Simulation summary

According to LAK on r²SCAN geometries, a Zn atom (neighbours O at 1.86, 1.91, 1.99 and 2.11 Å; nearest metal In at 2.97 Å; 2.72 Å from the defect) at interstitial H (charge 0; as H on metal; nearest metals Zn at 1.7 Å, Zn at 2.7 Å, Zn at 2.8 Å, Ga at 2.9 Å and Zn at 3.0 Å) in amorphous InGaZnO4 (remark: a learned potential made the glass; this form is never the stable one in HSE06) has a s-orbital spin population in the atom's PAW sphere of -0.002 electrons, an atomic p spin population (PAW sphere) of -0.002 electrons and a d spin density integrated over the atom's PAW sphere of 0.002 electrons.